Simulation summary

- C$_{15}$H$_{8}$Cl$_{4}$N$_{2}$O (space group P$\bar{1}$): r2SCAN+rVV10 electron band mass 15.00 m₀
- Ba4GaNb3O12 (space group Im-3m): DFT-r2SCAN average volume per atom 13.5 A^3/atom
- Ba10CuZn4W5O30 (space group C2/m): DFT-r2SCAN magnetic moment 0.02 Bohr magnetons per atom
- CsCuBe$_{2}$F$_{8}$ (space group R$\bar{3}$): DFT-r2SCAN net magnetization 0.14 T